Crystal & Theory & Work of separation [J m-2] & Minimum atom–atom distance between film and substrate [Å] & Dipole-induced potential shift at the interface [eV] \\
\hline
I4/mmm CsAuCl3(100) on P42/nmc ZrO2(100), fit 4 & r2SCAN+rVV10 & 0.475 & 2.67 & 0.222 \\